intermetallic Fe₂CoPt(100) slab [I4̄m2], slab thickness = 7.2 Å by HSE (remark: doubtful: it includes the strain energy of another functional's geometry) → surface energy 1.8 J/m2
SnGeSe4 [P-42c], (101) surface, 15.1 Å film by r2SCAN+D3(BJ) → surface energy 0.4 J/m2
intermetallic Ca₃PdNi(010) slab [P2₁/m], slab thickness = 6.2 Å by GGA-PBEsol → surface energy 0.8 J/m2
Li2SnO3 [Cmc21], (100) surface, 15.1 Å film by LDA (remark: doubtful: it includes the strain energy of another functional's geometry) → surface energy 0.7 J/m2
intermetallic Ag₂Zn₈Ga(001) slab [C2/m], slab thickness = 12.7 Å by HSE (remark: doubtful: it includes the strain energy of another functional's geometry) → surface energy 0.9 J/m2
potassium lithium thallium antimonide (KLiTlSb) [R3m], (112̄0) surface plane, slab thickness = 9.4 Å by HSE → surface energy 0.3 J/m2
zirconium niobium nitride (ZrNb₂N) [P4/nmm], (100) surface plane, slab thickness = 9.8 Å by MS0 (remark: doubtful: it includes the strain energy of another functional's geometry) → surface energy 2.4 J/m2
intermetallic FeCoPt₂(110) slab [Pmmm], slab thickness = 6.5 Å by PET-OMat-S (machine-learned potential) → surface energy 1.7 J/m2
intermetallic LaYPt₂(010) slab [Amm2], slab thickness = 7.6 Å by r2SCAN+D3(BJ)-ATM → surface energy 1.4 J/m2
intermetallic TiNi₂Al₅(100) slab [I4/mmm], slab thickness = 7.8 Å by GGA-PBEsol → surface energy 1.9 J/m2
intermetallic LaScCu₄(101̄0) slab [P6/mmm], slab thickness = 7.3 Å by GGA-PBEsol → surface energy 1.4 J/m2
intermetallic Mg₆Ir₂Rh(0001) slab [P3̄m1], slab thickness = 8.4 Å by GGA-PBEsol → surface energy 1.2 J/m2
AcOCl [P4/nmm], (100) surface, 10.5 Å film by MACE-MPA-0 (machine-learned potential) → surface energy 0.7 J/m2
YRhBi2 [P4/nmm], (100) surface, 11.3 Å film by r2SCAN+SOC → surface energy 0.6 J/m2
CaPdBi [Pnma], (100) surface, 7.4 Å film by HSE (remark: doubtful: it includes the strain energy of another functional's geometry) → surface energy 0.9 J/m2
diiron silicide(101̄0) slab [P6̄2m], slab thickness = 5.6 Å by HSE (remark: doubtful: it includes the strain energy of another functional's geometry) → surface energy 1.8 J/m2